When SrPr2Sc2O7 (space group I4/mmm) is calculated with GW (G0W0 from r2SCAN) (remark: 4f levels left out), the calculated E_g is 5.7 eV.